PBEsol ΔSCF on r²SCAN+rVV10 geometries run on Si(100)-(2×1), with one H on each dimer atom, F atom (bonded to Si of the surface; one of 2 alike) of reacted SF6 (split into F4S (with no bond to the surface) and 2 × F (on Si)), coverage 0.85 per nm² (remark: its lab check passed, but had no case like this; other products may be lower) finished: F 1s BE (vs. E_vac of the adsorbate-free surface, one-point calibration to experiment) = 690.65 eV
r²SCAN ΔSCF on r²SCAN+rVV10 geometries run on Mo(110) with half a monolayer of O adsorbed at three-fold hollows in a (2×1) pattern, F atom (bonded to B; one of 2 alike) of intact adsorbed BF3, areal coverage of 0.89 per square nanometer (remark: its lab check passed, but had no case like this) finished: E_B(F 1s) (E_F = 0, calibrated to one experimental line) = 685.74 eV
r²SCAN ΔSCF on r²SCAN+rVV10 geometries run on (111)-oriented TiN with O on every N site of the next growth layer and H attached to one of every three such O atoms, F atom (bonded to Ti of the surface; accepting an H bond from O) of reacted ClF3 (split into Cl (on Ti), 2 × F (on Ti) and HF (with H from the slab, with no bond to the surface)), areal coverage of 1.08 per square nanometer (remark: its lab check passed, but had no case like this; an idealized termination; other products may be lower) finished: E_B(F 1s) (E_F = 0, calibrated to one experimental line) = 684.52 eV
HSE06 ΔSCF run on SiO2 on 4H-SiC(0001) and (000-1), added F atom (bonded to 1 Si at 1.59 Å; 0.7 Å into the amorphous SiO2 from the interface at the Si face (0001) of 4H-SiC) at a Si dangling bond (backed by three C) with added F (charge 0; 0.1 Å into the 4H-SiC from the interface at the Si face (0001) of 4H-SiC) in a stack (remark: atoms' shifts narrowly missed their lab check; one small model of the interface) finished: XPS binding energy of F 1s with respect to the valence band edge of 4H-SiC, calibrated to a single experimental line = 684.00 eV
r²SCAN ΔSCF on r²SCAN+rVV10 geometries run on 0.25 ML O(fcc)/Ir(111)-(2×2), F atom (bonded to C; one of 5 alike) of intact adsorbed hexafluorobutadiene, areal coverage of 0.98 per square nanometer (remark: its lab check passed, but had no case like this; at best metastable, as a reacted form is lower; a bond of the surface opens) finished: E_B(F 1s) (E_F = 0, calibrated to one experimental line) = 685.98 eV
r²SCAN ΔSCF on r²SCAN+rVV10 geometries run on bare Co(0001), F atom (bonded to Mo; F-Mo 1.86 Å) of intact adsorbed MoF6, coverage 1.19 per nm² (remark: its lab check passed, but had no case like this; at best metastable, as a reacted form is lower; a charge-transfer final state, so the main line may lie higher) finished: E_B(F 1s) (E_F = 0, calibrated to one experimental line) = 683.08 eV
HSE06 ΔSCF on r²SCAN+rVV10 geometries run on hydroxyl-covered monoclinic HfO2(-111) with OH densities of 2.3 nm⁻² (terminal) and 2.3 nm⁻² (bridging), F atom (bonded to C; one of 2 alike) of intact adsorbed CHF3, areal coverage of 0.76 per square nanometer (remark: its lab check passed, but had no case like this) finished: F 1s BE (vs. E_vac of the adsorbate-free surface, one-point calibration to experiment) = 693.73 eV
HSE06 ΔSCF on r²SCAN+rVV10 geometries run on hydroxylated α-Al2O3(0001), with 15.3 bridging OH per nm², F atom (bonded to Mo; accepting an H bond from O; one of 5 alike) of intact adsorbed MoF6, coverage 0.73 per nm² (remark: its lab check passed, but had no case like this; a bond of the surface opens; less sure, as electrons probably drifted into a level that the hole pulls down) finished: F 1s BE (vs. E_vac of the adsorbate-free surface, one-point calibration to experiment) = 688.93 eV
LAK ΔSCF on r²SCAN geometries run on orthorhombic Hf0.5Zr0.5O2 between TiN(111) electrodes with 5.6 more O per nm², added F atom (bonded to 2 Hf at 2.13 to 2.17 Å and 1 Ti at 2.20 Å; 2.0 Å into the orthorhombic Hf0.5Zr0.5O2 from the electrode's outer plane that the polarization points towards) at F on O's site (2.0 Å into the orthorhombic Hf0.5Zr0.5O2 from the electrode's outer plane that the polarization points towards) in a stack (remark: atoms' shifts narrowly missed their lab check; one small model of the interface; the oxide has a head-to-head domain wall; the oxide's binding energies are probably too high) finished: E_B(F 1s) relative to E_F, calibrated to one measured peak = 686.25 eV
PBEsol ΔSCF on r²SCAN+rVV10 geometries run on bare NiAl(110), F atom (bonded to 2 Al of the surface; one of 2 alike) of reacted NF3 (split into N (on Al and Ni) and 3 × F (on Al)), coverage 1.08 per nm² (remark: its lab check passed, but had no case like this; other products may be lower) finished: E_B(F 1s) (E_F = 0, calibrated to one experimental line) = 685.12 eV
RPBE ΔSCF on r²SCAN+rVV10 geometries run on clean (111) surface of rhodium, F atom (in F5Mo; bonded to Mo) of the adsorbed product of the step MoF6 → MoF5* + F*, areal coverage of 1.01 per square nanometer (remark: its lab check passed, but had no case like this; the product may have lower forms) finished: E_B(F 1s) (E_F = 0, calibrated to one experimental line) = 683.91 eV
r²SCAN ΔSCF on r²SCAN+rVV10 geometries run on CH3-terminated amorphous SiO2 (4.1 Si-CH3 nm⁻²), F atom (bonded to Si of the surface) of reacted hexafluorobutadiene (split into C5H3F5 (with CH3 from the slab, with no bond to the surface) and F (on Si)), areal coverage of 0.69 per square nanometer (remark: its lab check passed, but had no case like this; one small patch, and a learned potential made the glass; other products may be lower) finished: F 1s BE (vs. E_vac of the adsorbate-free surface, one-point calibration to experiment) = 692.35 eV